First-principles data

r²SCAN gives interstitial Fe in B2Nb2Ru (#128) a change of the cell's net moment with one Fe atom added of 0.00 μB.